DFT results

Compound, Case, Method, Remark, Result
second transition state for hydrolysis of the Si–O bond in the SiO2 cluster model Si(OH)3-OSiH3 in water, "3 further explicit waters, in pure water, associative path; at this point: 2 H transfers", ωB97M-V/SMD//B3LYP-D4, -, Wiberg index of the scissile Si–O bond to the leaving group 0.56; q_IAO(central Si) 1.86 e; IAO partial charge of the leaving oxygen atom -1.04 e
silicon (100)-(2×1) surface in which every dimer carries one NH2 group and one hydrogen atom (NH2 always on the same side of the row), "reaction Si-H* + aniline → Si-NHPh* + H2, 1.18 nm² periodic slab, gas held at 10 Pa", transition-state theory on ωB97M-V//r2SCAN+rVV10, r2SCAN+rVV10 missed its lab check on sticking probabilities; with estimated vibrations, "log10 k_fwd (k_fwd in s⁻¹, adsorbed reactant) at 250 °C -7.5"